Calculated properties

bare Ru(0001) versus amorphous Si3N4 with surface densities of 4.3 nm⁻² NH2 and 4.3 nm⁻² NH, initial uptake of tricarbonyl(2,3-dimethylbutadiene)ruthenium after the inhibitor 3-hexyne (100 Pa; a full layer wherever it stays), under 10 Pa of precursor | transition-state theory on optB88-vdW//r²SCAN+rVV10 (no better than guessing on published processes) (remark: r2SCAN+rVV10 missed its lab check on sticking probabilities; first steps on ideal surfaces, not a film's selectivity; one patch of a glass that a learned potential made; the slab has a lower form; this approach missed its lab check on selectivity; uptake on Ru(0001) is rough) | lg of the substrate-to-substrate uptake rate ratio, Ru(0001) divided by Si3N4, T = 150 °C -8.4 | lg of the substrate-to-substrate uptake rate ratio, Ru(0001) divided by Si3N4, T = 250 °C -7.3 | lg of the substrate-to-substrate uptake rate ratio, Ru(0001) divided by Si3N4, T = 350 °C -6.5